Computed values

hydroxylated rutile SnO2(110), with 4.7 terminal OH and 4.7 bridging OH per nm², after replacing 4.7 OH per nm² by Cl, 1.29 nm² cell by r²SCAN+rVV10 (remark: sensitive to the slab's thickness) => n_bb,broken per simulation cell 0.0
reconstructed, initially bare β-Ga2O3(010) surface with 10.2 HF/nm² adsorbed, 1.37 nm² cell by r²SCAN+rVV10 (remark: a rebuilt layer, which a real surface needn't reach) => n_bb,broken per simulation cell 16
clean TiN(100) surface after uptake of 5.6 Cl atoms/nm², 0.71 nm² cell by r²SCAN+rVV10 => n_bb,broken per simulation cell 0.0
Mo(110) surface carrying 4.8 adsorbed nitrogen atoms per nm², with no termination before adsorption, 0.84 nm² cell by r²SCAN+rVV10 => n_bb,broken per simulation cell 0.0